| crystal | symmetry | system | functional | remark | result |
|---|---|---|---|---|---|
| O-covered Pd(111) at a coverage of 7.6 O atoms/nm², starting from the clean surface | - | 0.79 nm² supercell | r²SCAN+rVV10 | a rebuilt layer, which a real surface needn't reach; its electronic state is in doubt; r2SCAN+rVV10's magnetism here may be an artefact | Q_Bader (mean) of added O bound to 3 Pd -0.75 e; mean O-Pd bond distance for added O coordinated to 3 Pd 1.970 angstrom |
| c-BN | - | chromium dopant on a boron site, S = 1 center with charge +1, pseudo-T_d symmetry | PBEsol on HSE06 geometries | - | total net spin on boron atoms 0.16 electrons; total net spin on chromium atoms 1.84 electrons; total net spin on nitrogen atoms 0.01 electrons |
| the reaction Cu(C2H5)* → Cu(C2H4)* + H* on Al/Cu-terminated η2-CuAl(001) (axes b < c < a) | - | - | RPBE//rev-vdW-DF2 | this method puts whole depositions too far uphill | ΔE of reaction with adsorbates at infinite separation 0.48 eV |
| Zn on Hf's site near the interface of amorphous HfO2 on amorphous InGaZn4O7 | - | 1.0 Å into the amorphous HfO2 from interface 2, at a site bonded to 7 O | HSE | one site in one model; shallow levels aren't counted; includes a wider rearrangement of the stack | energetically favored charge state with the Fermi level at the top of the valence band of amorphous InGaZn4O7 2 e; q at E_F = E_CBM of amorphous InGaZn4O7 -2 e |
| amorphous phase of In-Ga-Zn-O with 1:4:1 cation stoichiometry | - | O atom (bonded to 3 Ga; 3.78 Å from the defect) at an O vacancy holding one H (charge -1; as H on metal; the missing O was bonded to 1 In and 2 Ga; nearest metals Ga at 1.8 Å, Ga at 2.0 Å, In at 2.5 Å, Zn at 3.3 Å and Ga at 3.4 Å) | r²SCAN | not checked against measurements; a learned potential made the glass; it may ionize in a larger cell; metals trap two of the electrons, and in HSE06 such forms are almost never as stable as charge +1; without the cell's charged background, about 0.2 eV higher per unit of positive charge; with the core hole its sign may differ | O 1s BE shift (initial state only) vs. mean O BE of the defect-free film -0.73 eV; initial-state O 1s core-level binding energy shift relative to the same atom in the defect-free structure 0.02 eV |
| a-Al2O3 functionalized with OH at 7.2 groups/nm² | - | C atom (in C12H31MoN4; bonded to 3 H and C; one of 6 alike) of reacted Mo(NtBu)2(NMe2)2 (turned into C12H31MoN4 (with H from the slab, on O)), at a coverage of 0.45/nm² | r²SCAN ΔSCF on r²SCAN+rVV10 geometries | not checked against measurements; one small patch, and a learned potential made the glass; the surface is metastable, as it has a lower form; other products may be lower | core-level C 1s binding-energy shift (relative to C bonded to 3 H and C in gaseous Mo(NtBu)2(NMe2)2) 0.52 eV; initial-state part of the C 1s shift (relative to C bonded to 3 H and C in gaseous Mo(NtBu)2(NMe2)2) 0.94 eV; final-state (screening) part of the C 1s shift (relative to C bonded to 3 H and C in gaseous Mo(NtBu)2(NMe2)2) -0.42 eV |
| Nb_2 cluster on the clean distorted cubic TaN(100) surface | - | - | GGA-PBEsol | a soft, vacancy-free slab, unlike the real crystal; the same calculation in r2SCAN+rVV10 missed its lab check; reactions weren't searched for, so a lower one may exist | ΔE (surface-bond-breaking vs lowest-energy intact configuration) -0.05 eV |
| second transition state in the aqueous cleavage of the Sc-O bond of Sc(OH)2(H2O)-OSi(OH)3 (a cluster model of a silicate of Sc) by HF2⁻ | - | 3 further explicit waters, etchant at 1 mol/L, a path on which the metal first binds the new group; at this point: Sc-F forms | ωB97M-V/SMD//B3LYP-D4 | - | Wiberg bond index (WBI) for the Sc-O bond to the departing group 0.59; IAO atomic charge at the Sc centre 1.38 e; intrinsic atomic orbital (IAO) charge of the departing oxygen -1.03 e; Wiberg bond index (WBI) for the incipient Sc–F bond 0.06 |
| amorphous In-Zn mixed oxide with a molar In-to-Zn ratio of 1:1 | - | Zn atom (bonded to 4 O; 3.75 Å from the defect) at an O vacancy holding one H (charge -1; as H on metal; the missing O was bonded to 1 In and 2 Zn; nearest metals Zn at 1.8 Å, In at 2.4 Å, Zn at 2.4 Å, In at 3.4 Å and Zn at 3.7 Å) | HSE06 on r²SCAN geometries | such values missed their lab check; a learned potential made the glass; it may ionize in a larger cell; metals trap two of the electrons, and in HSE06 such forms are almost never as stable as charge +1 | zinc-67 quadrupolar coupling C_Q 16.5 MHz |
| α-Ga2O3 (R-3c) with Ti on 3.12% of the Ga sites (1.3×10²¹ cm⁻³) | - | periodic array of neutral dopants, at the undoped r2SCAN lattice, a competing form, site symmetry 3 | r²SCAN | not checked against measurements | energy relative to the preferred form with site symmetry 1 0.17 eV; ⟨d_NN⟩ around Ti 2.034 angstrom; distance from Ti to its closest neighboring atom 1.978 angstrom; longest bond length around Ti 2.090 angstrom; Ti displacement from the substitutional site 0.02 angstrom; spin magnetic moment per dopant atom 0.93 Bohr magnetons |
| the reaction HI* → H* + I* on Ru(0001) precovered with 1.9 chd per nm² | - | 1.59 nm² cell, chd: 1,3-cyclohexadiene | rev-vdW-DF2 | this method missed its lab check on clean surfaces' barriers; the clean surface's value is doubtful; the saddle is mainly another motion than the bond's breaking; the clean surface's cell may differ in width; the top lies below the separated reactants or products | change in transition-state energy from the clean surface, with both energies relative to the gas 0.04 eV |
| Nb2N | P-31m | V on Nb's site | PBEsol on r²SCAN geometries | not checked against measurements | V impurity formation energy, referenced to bulk V and bulk Nb 0.31 eV |
| ordered Hf0.5Zr0.5O2 | Pc | tungsten dopant on a hafnium site paired with a lanthanum dopant on a zirconium site, ordered phase of the alloy, minimum-energy defect configuration at each q | HSE | the supercell may bias an open shell's anisotropy; not checked against measurements | strain derivative of the formation energy in charge state 0 under tensile biaxial strain in the (001) plane -170 meV/%; dE_f/dε (uniaxial stress ∥ [100], tensile ε > 0, q = 0) -42 meV/% |
| normal-density amorphous SiO2 generated by bond switching | - | reaction Si-O + HBr → Si-Br + H-O of one molecule with one Si-O bond, one bond selected for low E_TS, r = 1.62 Å, CN(attacked Si) = 4 O, CN(leaving O) = 2 Si, θ(Si–O–Si) = 122° | PBE0-D3(BJ) on r²SCAN+rVV10 geometries | barely checked against measurements; the glass is a bond-switching model; probably about 0.2 eV too low, to judge by coupled cluster on molecules; the attacked bond doesn't fully break | barrier height ΔE‡ relative to the infinitely separated molecule and glass 0.59 eV; barrier to reaction from the molecule's energetically most favourable state beside the bond 0.45 eV |
| uncovered (0001) face of cobalt | - | N atom (bonded to N and O, and to Co of the surface) of intact adsorbed N2O, at a coverage of 1.19/nm² | PBEsol ΔSCF on r²SCAN+rVV10 geometries | at best metastable, as a reacted form is lower | E_B(N 1s) (E_F = 0, calibrated to one experimental line) 399.40 eV |
| CF3C(O)2CHC(CF3)O* → hfac* + O* on Ir(100) | - | hfac: hexafluoroacetylacetonate | r²SCAN+rVV10//rev-vdW-DF2 | not checked against measurements | ΔE of reaction with adsorbates at infinite separation -0.59 eV |
| surface reaction CH3CH(CH3)OH_ads → CH3CH(CH3)O_ads + H_ads on Mo(110) with 2.9 × 10¹⁴ cm⁻² of preadsorbed (CH3)3CN | - | supercell area of 1.75 nm² | optB88-vdW//rev-vdW-DF2 | the same calculation in rev-vdW-DF2 missed its lab check on clean surfaces' barriers | activation energy from the adsorbed reactant 0.25 eV |
| the reaction Ni(Me-amd)2(g) + 3/5 Si2H6(g) → Ni(s) + 6/5 [CH3][N]1[SiH]2[N]([CH3])[C]12[CH3](g) + 4/5 C2H6(g) + 8/5 CH2NH(g) | - | Me-amd: N,N'-dimethylacetamidinate | optB88-vdW//rev-vdW-DF2 | this method missed its lab check, putting depositions too far uphill | ΔE_el for the reaction 0.41 eV; reaction free energy ΔG(T = 200 °C, p_i = 1 bar for each gas) -1.09 eV; reaction free energy ΔG(T = 300 °C, p_i = 1 bar for each gas) -1.40 eV; reaction free energy ΔG(T = 400 °C, p_i = 1 bar for each gas) -1.71 eV |
| HfS2 (P-3m1) with Nb on 2.08% of the Hf sites (3.1×10²⁰ cm⁻³) | - | bulk layered crystal, periodic array of neutral dopants, at the undoped r2SCAN+rVV10 lattice, site symmetry 2/m, no spin-orbit coupling | r²SCAN on r²SCAN+rVV10 geometries | not checked against measurements; another form is close in energy, and other methods may prefer it | doping-induced conduction band edge shift ΔE_c for the lowest split level (majority spin) -0.286 eV; spectral weight of the lowest CBM-derived majority-spin level 8 %; shift ΔE of the second-lowest CBM-derived majority-spin level upon doping -0.244 eV; spectral weight of the second-lowest CBM-derived level (majority spin) 10 %; doping shift of the third-lowest level of the split conduction-band edge in the majority-spin channel 0.035 eV; third-lowest split CB-edge level spectral weight, majority spin 69 % |
| amorphous In-Zn mixed oxide with a molar In-to-Zn ratio of 1:2 | - | O atom (bonded to 2 In and 2 Zn; 2.98 Å from the defect) at an O vacancy (charge 0; the missing O was bonded to 2 In and 2 Zn; nearest metals In at 1.5 Å, Zn at 1.9 Å, Zn at 2.4 Å, In at 2.5 Å and Zn at 2.9 Å) | r²SCAN | such values missed their lab check; a learned potential made the glass; includes a lasting rearrangement of the glass | ¹⁷O NMR quadrupolar coupling parameter C_Q 3.28 MHz; EFG tensor asymmetry 0.62 |
| wurtzite ZnO | - | sodium dopant on a zinc site paired with a copper dopant on a zinc site, charge -1, spin 1/2, about Cs symmetry, nucleus: Zn with 4 O at 1.95 to 1.98 Å, 3.25 Å from the atom with the most spin, mean of 2 alike | HSE | the isotropic part lacks core polarization | isotropic hyperfine coupling constant of ⁶⁷Zn -1.33 MHz; axial component (A∥ − A_iso)/2 of the ⁶⁷Zn hyperfine tensor 0.10 MHz |
| one Pb atom on free-standing monolayer 1T-PtS2 with one S vacancy in the upper face | - | - | rev-vdW-DF2 on r²SCAN+rVV10 geometries | the same calculation in r2SCAN+rVV10 missed its lab check; may not be converged | penetration transition-state energy vs. free atom -0.85 eV; energy relative to an adatom on the pristine sheet at the transition state for passing through 0.88 eV |
| m-ZrO2 | - | nickel dopant on a zirconium site, μ_tot(q = -1) = 1 μB, μ_tot(q = -2) = 2 μB | DD-r²SCAN | the host also self-traps holes; such values missed their lab check | classical (Franck-Condon) emission energy for radiative hole capture at charge -2 0.57 eV; E_opt (vertical), hole photoionization to the valence band from charge -1 2.81 eV |
| β-Ga2O3 | C2/m | gallium interstitial paired with a carbon dopant on an oxygen site, ground-state structure at each charge state q | r²SCAN | not checked against measurements | V_rel (q = +3, E_F = VBM) 20.9 Å3; V_rel (q = +3, E_F = CBM) 42.6 Å3; slope of defect formation energy vs. (001) biaxial tensile strain, charge state +3, Fermi level at VBM -433 meV/%; formation energy change per unit tensile strain under [100] uniaxial stress, q = +3, E_F at the valence band maximum -140 meV/% |
| an O dangling bond (backed by one Si) with added OH near the interface of SiO2 on Si0.75Ge0.25(001) strained to Si | - | 5.4 Å into the amorphous SiO2 from interface 1 | HISS | one site in one model; the site was built around H, so may be tight; a lower structure may be missing; not checked against measurements | passivation ΔE referenced to molecular O2 and H2, midgap Fermi level of Si0.75Ge0.25, negative if exothermic -1.06 eV; energy of passivation by H2O with release of 1/2 H2 (exothermic if negative), Fermi level at mid-gap of Si0.75Ge0.25 1.70 eV |
| SiC | F-43m | Sn_Si substitutional defect at a 90° Shockley partial with C core, Burgers vector 1/6⟨112⟩, line along ⟨110⟩, glide plane (111), core structure: glide set, with the double-period reconstruction, one defect per 12.3 Å of line | r²SCAN | this method missed its lab check in Si | segregation energy to the dislocation for charge state 0, sign chosen so that positive means attraction 1.02 eV |
| glassy GeS2 | - | reaction S-S + NH3 → S-NH2 + H-S of one molecule with one S-S bond, at one 2.06 Å bond picked as typical, with the attacked S bonded to 2 S, and the leaving S to 1 S and 1 Ge at an angle of 96° to the bond | transition-state theory on r²SCAN+rVV10 | not checked against measurements; a learned potential made the glass; may be several orders of magnitude too high; no tunnelling or back reaction | log10(k/s⁻¹) at 25 °C, with the molecule already next to the bond -15.9; lg r at 25 °C (reaction frequency r per bond in s⁻¹, gas uptake equilibrated at 1 bar) -16.4 |
| hydrogen transfer from cyclo[CH2CH2CH2CH2CH2]* to the mixed Si–Ti-terminated C54-TiSi2(131) surface (axes a < b < c), giving cyclo[CH2CH2CH2CH2CH]* + H* | - | - | optB88-vdW//rev-vdW-DF2 | not checked against measurements | ΔE of reaction with adsorbates at infinite separation 0.17 eV |
| the reaction 2 Ni(iPr-dad)2(g) + 3 Al(CH3)3(g) → Ni2Al3(s) + 11 CH3CCH(g) + 8 HCN(g) + 39/2 H2(g) | - | iPr-dad: 1,4-diisopropyl-1,4-diazabutadiene | r²SCAN+rVV10//rev-vdW-DF2 | this method missed its lab check, putting depositions too far uphill | ΔE_el for the reaction 41.63 eV; reaction free energy ΔG(T = 200 °C, p_i = 1 bar for each gas) 13.46 eV; reaction free energy ΔG(T = 300 °C, p_i = 1 bar for each gas) 8.67 eV; reaction free energy ΔG(T = 400 °C, p_i = 1 bar for each gas) 3.86 eV |
| Cu diffusion along the Rh(111)/Al-terminated α-Al2O3(0001) coincidence interface | - | 3:1 coincidence cell, rotation angle 30°, Al2O3 strained by -2.2% and -2.2% | GGA-PBEsol | the same calculation in r2SCAN missed its lab check; an idealized interface; the cell's two interfaces act on each other across the thin layer | segregation energy, E_seg, with respect to the most stable bulk site in Rh (negative for attraction) -0.32 eV |
| H at the Σ3 (111)[1-10] symmetric tilt grain boundary in bcc W | - | 1.44 solute atoms per nm² | RPBE | the same calculation in r2SCAN missed its lab check | most negative segregation energy among the sites, from the most stable site in bulk W (negative = attractive) -1.11 eV |
| P4mm KNbO3(001) ferroelectric capacitor with LaO-terminated LaNiO3(001) top and bottom electrodes in short circuit | - | 17 cation planes thick, ending in NbO2, cubic perovskite LaNiO3 strained to fit the film, started as one domain, polarity named as it started | r²SCAN+rVV10 | not checked against measurements; the film split into two opposed domains, so its polarization and field are only means; carriers spilled into the film in r2SCAN+rVV10, so barriers and fields reflect a pinned band edge, not the interface | out-of-plane polarization of the mid-film structure, evaluated at zero field 15.4 μC cm⁻² |